Computed values

## an isolated pair of neutral H and Ru atoms, lowest electronic state found, the interaction energy over the bare nuclei's repulsion
scalar-relativistic r2SCAN results
remark: not checked against measurements
interatomic screening function at 0.05 Å separation: 0.658
interatomic screening function at 0.07 Å separation: 0.576
interatomic screening function at 0.1 Å separation: 0.481
interatomic screening function at 0.125 Å separation: 0.416
interatomic screening function at 0.15 Å separation: 0.362
interatomic screening function at 0.2 Å separation: 0.283

## dissociative attachment process e + (CF3)2C=CH2 → F⁻ + CF3C(CF2)CH2 in the gas phase, parent molecule: hexafluoroisobutene
B2GP-PLYP-D3(BJ)//ωB97X-D3(BJ) results
remark: not checked against measurements
Eth (thermochemical, 0 K): 1.47 eV